In-Nb co-doped m-HfO₂ (P21/c), 12.5 cat% In and 12.5 cat% Nb, fully relaxed, single Hf₂₄In₄Nb₄O₆₄ SQS
functional: r2SCAN meta-GGA
remark: not checked against measurements
pseudocubic lattice parameter, shortest axis: 5.110 Å
intermediate pseudocubic lattice parameter: 5.172 Å
longest edge of the pseudocubic cell: 5.302 Å

monoclinic (P21/c) ZrO2 with Mn on 9.38% of the cation sites and compensating vacancies on 4.69% of the O sites, stress-free, one quasi-random Zr29Mn3O61 cell
functional: HSE06 hybrid DFT
remark: not checked against measurements
pseudocubic lattice parameter, shortest axis: 5.168 Å
intermediate pseudocubic lattice parameter: 5.179 Å
longest edge of the pseudocubic cell: 5.317 Å

cation–anion co-doped tetragonal ZrO₂ (P42/nmc) with Ta on 3.12% of cation sites and N on 1.56% of anion sites, fully relaxed, single Zr₃₁TaO₆₃N SQS
functional: DFT (PBEsol)
remark: not checked against measurements
pseudocubic lattice parameter, shortest axis: 5.068 Å
intermediate pseudocubic lattice parameter: 5.068 Å
longest edge of the pseudocubic cell: 5.179 Å

Hf₀.₅Zr₀.₅O₂:Ti (6.25 cat%) in the monoclinic P21/c phase, epitaxially strained to the (111) plane of the polar phase at -2% biaxial strain, in its own lowest-energy orientation, single Hf₁₅Zr₁₅Ti₂O₆₄ SQS
functional: r²SCAN+rVV10
remark: not checked against measurements; the monoclinic phase is strongly distorted
pseudocubic lattice parameter, shortest axis: 5.027 Å
intermediate pseudocubic lattice parameter: 5.139 Å
longest edge of the pseudocubic cell: 5.343 Å

Ga-doped polar orthorhombic Hf₀.₅Zr₀.₅O₂ (Pca2₁) with Ga on 6.25% of cation sites and charge-compensating vacancies on 1.56% of O sites, epitaxially strained to the (111) plane of the polar phase at +2% biaxial strain, in its own lowest-energy orientation, single Hf₁₅Zr₁₅Ga₂O₆₃ SQS
functional: r2SCAN meta-GGA
remark: not checked against measurements
pseudocubic lattice parameter, shortest axis: 5.076 Å
intermediate pseudocubic lattice parameter: 5.097 Å
longest edge of the pseudocubic cell: 5.311 Å

tetragonal P42/nmc phase of Hf₀.₅Zr₀.₅O₂ with Si on 3.12% of the cation sublattice and charge-uncompensated vacancies on 3.12% of the O sublattice, fully relaxed, single Zr₁₆Hf₁₅SiO₆₂ SQS
functional: r2SCAN meta-GGA
remark: not checked against measurements; the tetragonal cell is distorted, and is tetragonal only on average
pseudocubic lattice parameter, shortest axis: 5.067 Å
intermediate pseudocubic lattice parameter: 5.075 Å
longest edge of the pseudocubic cell: 5.219 Å

antipolar orthorhombic (Pbca) ZrO2 with Al on 6.25% of the cation sites and compensating vacancies on 1.56% of the O sites, clamped to the polar phase's (111) plane at +1% biaxial strain, in its own lowest orientation, one quasi-random Zr30Al2O63 cell
functional: r²SCAN+rVV10
remark: not checked against measurements
pseudocubic lattice parameter, shortest axis: 5.067 Å
intermediate pseudocubic lattice parameter: 5.093 Å
longest edge of the pseudocubic cell: 5.258 Å

cation–anion co-doped tetragonal Hf₀.₅Zr₀.₅O₂ (P42/nmc) with La on 3.12% of cation sites and F on 1.56% of anion sites, fully relaxed, single Zr₁₆Hf₁₅LaO₆₃F SQS
functional: DFT-LDA
remark: not checked against measurements
pseudocubic lattice parameter, shortest axis: 5.038 Å
intermediate pseudocubic lattice parameter: 5.044 Å
longest edge of the pseudocubic cell: 5.124 Å

vacancy-compensated Dy-doped ZrO₂ (monoclinic, P21/c) with 12.5% Dy on cation sites and 3.12% vacancies on O sites, fully relaxed, single Zr₂₈Dy₄O₆₂ SQS
functional: HSE06 hybrid DFT
remark: not checked against measurements
pseudocubic lattice parameter, shortest axis: 5.195 Å
intermediate pseudocubic lattice parameter: 5.225 Å
longest edge of the pseudocubic cell: 5.348 Å

cation–anion co-doped tetragonal ZrO₂ (P42/nmc) with Ga on 12.5% of cation sites and F on 6.25% of anion sites, fully relaxed, single Zr₂₈Ga₄O₆₀F₄ SQS
functional: HSE06 hybrid DFT
remark: not checked against measurements; the tetragonal cell is distorted, and is tetragonal only on average
pseudocubic lattice parameter, shortest axis: 5.061 Å
intermediate pseudocubic lattice parameter: 5.063 Å
longest edge of the pseudocubic cell: 5.257 Å

polar orthorhombic (Pca21) HfO₂ with Ti on 6.25% of the cation sites, epitaxially strained to the (111) plane of the polar phase at +1% biaxial strain, in its own lowest-energy orientation, single Hf₃₀Ti₂O₆₄ SQS
functional: DFT-LDA
remark: not checked against measurements
pseudocubic lattice parameter, shortest axis: 4.975 Å
intermediate pseudocubic lattice parameter: 4.995 Å
longest edge of the pseudocubic cell: 5.197 Å

monoclinic (P21/c) ZrO2 with Lu on 12.5% of the cation sites and Ta on 12.5% of the cation sites, stress-free, one quasi-random Zr24Lu4Ta4O64 cell
functional: HSE06 hybrid DFT
remark: not checked against measurements
pseudocubic lattice parameter, shortest axis: 5.150 Å
intermediate pseudocubic lattice parameter: 5.200 Å
longest edge of the pseudocubic cell: 5.325 Å

Ga-doped, O-deficient tetragonal ZrO₂ (P42/nmc) with Ga on 6.25% of cation sites and compensating vacancies on 1.56% of O sites, epitaxially strained to the (111) plane of the polar phase at +3% biaxial strain, in its own lowest-energy orientation, single Zr₃₀Ga₂O₆₃ SQS
functional: DFT (PBEsol)
remark: not checked against measurements; the tetragonal cell is distorted, and is tetragonal only on average
pseudocubic lattice parameter, shortest axis: 5.109 Å
intermediate pseudocubic lattice parameter: 5.118 Å
longest edge of the pseudocubic cell: 5.243 Å

tetragonal (P42/nmc) ZrO2 with Bi on 6.25% of the cation sites and compensating vacancies on 1.56% of the O sites, stress-free, one quasi-random Zr30Bi2O63 cell
functional: DFT-LDA
remark: not checked against measurements
pseudocubic lattice parameter, shortest axis: 5.056 Å
intermediate pseudocubic lattice parameter: 5.059 Å
longest edge of the pseudocubic cell: 5.132 Å

monoclinic (P21/c) ZrO2 with Y on 6.25% of the cation sites, Ga on 6.25% of the cation sites and compensating vacancies on 3.12% of the O sites, stress-free, one quasi-random Zr28Y2Ga2O62 cell
functional: DFT-LDA
remark: not checked against measurements
pseudocubic lattice parameter, shortest axis: 5.114 Å
intermediate pseudocubic lattice parameter: 5.166 Å
longest edge of the pseudocubic cell: 5.233 Å

vacancy-compensated Bi-doped ZrO₂ (monoclinic, P21/c) with 12.5% Bi on cation sites and 3.12% vacancies on O sites, fully relaxed, single Zr₂₈Bi₄O₆₂ SQS
functional: DFT-LDA
remark: not checked against measurements; the monoclinic phase is strongly distorted
pseudocubic lattice parameter, shortest axis: 5.160 Å
intermediate pseudocubic lattice parameter: 5.178 Å
longest edge of the pseudocubic cell: 5.361 Å

P21/c monoclinic Hf₀.₅Zr₀.₅O₂ with 6.25% Al and 6.25% Gd cation-site substitution and 3.12% compensating O-site vacancies, fully relaxed, single Hf₁₄Zr₁₄Al₂Gd₂O₆₂ SQS
functional: r²SCAN+rVV10
remark: not checked against measurements; a more distorted form of the stress-free monoclinic phase is lower
pseudocubic lattice parameter, shortest axis: 5.160 Å
intermediate pseudocubic lattice parameter: 5.171 Å
longest edge of the pseudocubic cell: 5.304 Å

Y-Ta co-doped m-Hf₀.₅Zr₀.₅O₂ (P21/c), 3.12 cat% Y and 3.12 cat% Ta, fully relaxed, single Hf₁₅Zr₁₅YTaO₆₄ SQS
functional: HSE06 hybrid DFT
remark: not checked against measurements
pseudocubic lattice parameter, shortest axis: 5.144 Å
intermediate pseudocubic lattice parameter: 5.188 Å
longest edge of the pseudocubic cell: 5.317 Å

non-polar orthorhombic (Pbcn) HfO2 with Al on 6.25% of the cation sites and compensating vacancies on 1.56% of the O sites, with the dopants filling adjacent cation planes in turn, normal to the polar phase's c axis, supercell of Hf₃₀Al₂O₆₃, σ_ij = 0 for all components
functional: DFT-LDA
remark: not checked against measurements
pseudocubic lattice parameter, shortest axis: 4.866 Å
intermediate pseudocubic lattice parameter: 5.120 Å
longest edge of the pseudocubic cell: 5.607 Å

monoclinic (P21/c) Hf0.5Zr0.5O2 with Bi on 12.5% of the cation sites and compensating vacancies on 3.12% of the O sites, stress-free, one quasi-random Hf14Zr14Bi4O62 cell
functional: DFT-LDA
remark: not checked against measurements
pseudocubic lattice parameter, shortest axis: 5.151 Å
intermediate pseudocubic lattice parameter: 5.163 Å
longest edge of the pseudocubic cell: 5.345 Å

tetragonal (P42/nmc) Hf0.5Zr0.5O2 with Zn on 3.12% of the cation sites and compensating vacancies on 1.56% of the O sites, clamped to the polar phase's (001) plane at -2% biaxial strain, in its own lowest orientation, one quasi-random Zr16Hf15ZnO63 cell
functional: DFT (PBEsol)
remark: not checked against measurements
pseudocubic lattice parameter, shortest axis: 4.932 Å
intermediate pseudocubic lattice parameter: 5.131 Å
longest edge of the pseudocubic cell: 5.192 Å

monoclinic (P21/c) HfO2 with La on 6.25% of the cation sites and compensating vacancies on 1.56% of the O sites, clamped to the polar phase's (001) plane at +1% biaxial strain, in its own lowest orientation, one quasi-random Hf30La2O63 cell
functional: DFT (PBEsol)
remark: not checked against measurements
pseudocubic lattice parameter, shortest axis: 5.094 Å
intermediate pseudocubic lattice parameter: 5.242 Å
longest edge of the pseudocubic cell: 5.312 Å

Hf₀.₅Zr₀.₅O₂ in the monoclinic P21/c phase, Ga substituting on 6.25% of cation sites and F on 3.12% of anion sites, fully relaxed, single Hf₁₅Zr₁₅Ga₂O₆₂F₂ SQS
functional: DFT-LDA
remark: not checked against measurements
pseudocubic lattice parameter, shortest axis: 5.067 Å
intermediate pseudocubic lattice parameter: 5.132 Å
longest edge of the pseudocubic cell: 5.247 Å

aluminum–scandium co-doped tetragonal Hf₀.₅Zr₀.₅O₂ (P42/nmc), on 6.25% and 6.25% of cation sites respectively, with 3.12% of O sites vacant as compensation, fully relaxed, single Hf₁₄Zr₁₄Al₂Sc₂O₆₂ SQS
functional: DFT (PBEsol)
remark: not checked against measurements; the tetragonal cell is distorted, and is tetragonal only on average
pseudocubic lattice parameter, shortest axis: 5.055 Å
intermediate pseudocubic lattice parameter: 5.073 Å
longest edge of the pseudocubic cell: 5.135 Å

monoclinic (P21/c) Hf0.5Zr0.5O2 with Co on 3.12% of the cation sites and compensating vacancies on 1.56% of the O sites, stress-free, one quasi-random Zr16Hf15CoO63 cell
functional: HSE06 hybrid DFT
remark: not checked against measurements
pseudocubic lattice parameter, shortest axis: 5.142 Å
intermediate pseudocubic lattice parameter: 5.178 Å
longest edge of the pseudocubic cell: 5.311 Å

Mg-doped polar orthorhombic ZrO₂ (Pca2₁) with Mg on 3.12% of cation sites and charge-compensating vacancies on 1.56% of O sites, epitaxially strained to the (001) plane of the polar phase at +3% biaxial strain, in its own lowest-energy orientation, single Zr₃₁MgO₆₃ SQS
functional: r²SCAN+rVV10
remark: not checked against measurements
pseudocubic lattice parameter, shortest axis: 4.972 Å
intermediate pseudocubic lattice parameter: 5.210 Å
longest edge of the pseudocubic cell: 5.419 Å

antipolar orthorhombic (Pbca) ZrO2 with Ti on 6.25% of the cation sites, clamped to the polar phase's (111) plane at +2% biaxial strain, in its own lowest orientation, one quasi-random Zr30Ti2O64 cell
functional: r2SCAN meta-GGA
remark: not checked against measurements
pseudocubic lattice parameter, shortest axis: 5.077 Å
intermediate pseudocubic lattice parameter: 5.123 Å
longest edge of the pseudocubic cell: 5.308 Å

polar orthorhombic (Pca21) Hf₀.₅Zr₀.₅O₂ with Ce on 6.25% of the cation sites, epitaxially strained to the (001) plane of the polar phase at -2% biaxial strain, in its own lowest-energy orientation, single Hf₁₅Zr₁₅Ce₂O₆₄ SQS
functional: DFT (PBEsol)
remark: not checked against measurements
pseudocubic lattice parameter, shortest axis: 4.960 Å
intermediate pseudocubic lattice parameter: 5.155 Å
longest edge of the pseudocubic cell: 5.281 Å

monoclinic (P21/c) ZrO2 with Ca on 3.12% of the cation sites and compensating vacancies on 1.56% of the O sites, clamped to the polar phase's (001) plane at 0% biaxial strain, in its own lowest orientation, one quasi-random Zr31CaO63 cell
functional: r²SCAN+rVV10
remark: not checked against measurements
pseudocubic lattice parameter, shortest axis: 5.065 Å
intermediate pseudocubic lattice parameter: 5.273 Å
longest edge of the pseudocubic cell: 5.292 Å

P21/c-phase ZrO₂ with an uncompensated oxygen-vacancy concentration of 6.25% of oxygen sites, supercell of Zr₃₂O₆₀, σ_ij = 0 for all components
functional: r²SCAN+rVV10
remark: not checked against measurements
pseudocubic lattice parameter, shortest axis: 5.121 Å
intermediate pseudocubic lattice parameter: 5.229 Å
longest edge of the pseudocubic cell: 5.268 Å

ZrO₂:Sn (18.8 cat%) in the monoclinic P21/c phase, fully relaxed, single Zr₂₆Sn₆O₆₄ SQS
functional: r2SCAN meta-GGA
remark: not checked against measurements
pseudocubic lattice parameter, shortest axis: 5.153 Å
intermediate pseudocubic lattice parameter: 5.159 Å
longest edge of the pseudocubic cell: 5.397 Å

vacancy-compensated Yb-doped HfO₂ (monoclinic, P21/c) with 12.5% Yb on cation sites and 3.12% vacancies on O sites, fully relaxed, single Hf₂₈Yb₄O₆₂ SQS
functional: r²SCAN+rVV10
remark: not checked against measurements
pseudocubic lattice parameter, shortest axis: 5.147 Å
intermediate pseudocubic lattice parameter: 5.184 Å
longest edge of the pseudocubic cell: 5.304 Å